Crystal; Space group; System; Theory; Remark; Result; expt.
Sr2NbTiO6; P4/mmm; -1.5% biaxial strain in the (110) plane; rev-vdW-DF2; doubtful: the k-mesh, or the interpolation on it, may be too coarse; average DOS within approximately ±0.2 eV of the Fermi level 0.185 states/eV per atom; -
IrAg2CuAl2; P-4m2; -; LAK; -; average DOS within approximately ±0.2 eV of the Fermi level 0.308 states/eV per atom; -
InGaAsSb; P3m1; -1.6% biaxial strain in the (10-10) plane; RPBE; -; average DOS within approximately ±0.2 eV of the Fermi level 0.082 states/eV per atom; -
CsCl-type AlNi; -; -; DFT-PBE; -; average DOS within approximately ±0.2 eV of the Fermi level 0.425 states/eV per atom; -
RbTl₂Bi; No. 225; using the KTl₂Bi cell parameters; DFT-PBE; -; "average DOS within approximately ±0.2 eV of the Fermi level 0.206 states/eV per atom; ⟨vF⟩ 6.207 10⁵ m/s"; -
B2 CoAl; Pm-3m; -; DFT (LDA); -; "average DOS within approximately ±0.2 eV of the Fermi level 0.382 states/eV per atom; GH 125.5 GPa; aggregate Young's modulus Y (VRH) 314.1 GPa; C11 326.3 GPa; C12 153.3 GPa; C44 161.0 GPa"; Young's modulus = 300 GPa (B2, 250 K)
BaSrDyTaO₆; No. 216; -; DFT-PBE; -; "average DOS within approximately ±0.2 eV of the Fermi level 0.748 states/eV per atom; spin polarisation near the Fermi level -100 %; maximum spin magnetic moment on a single atom 4.821 Bohr magnetons"; -
β-FeB; -; nonmagnetic calculation; DFT (LDA); -; average DOS within approximately ±0.2 eV of the Fermi level 1.375 states/eV per atom; -
CrVSe2Te2; P-6m2; +3% biaxial strain in the (0001) plane, other dimensions held; DFT-PBE; -; "average DOS within approximately ±0.2 eV of the Fermi level 0.528 states/eV per atom; spin polarisation near the Fermi level 52.92 %; maximum spin magnetic moment on a single atom 2.574 Bohr magnetons"; -
TaAs; No. 216; -; DFT-PBE; -; average DOS within approximately ±0.2 eV of the Fermi level 1.124 states/eV per atom; -
delta-NbN; -; -; RPBE; -; average DOS within approximately ±0.2 eV of the Fermi level 0.513 states/eV per atom; -
InCoAu2Sn2; Immm; -; DFT-PBE; -; "average DOS within approximately ±0.2 eV of the Fermi level 0.807 states/eV per atom; spin polarisation near the Fermi level -50.02 %; maximum spin magnetic moment on a single atom 1.270 Bohr magnetons"; -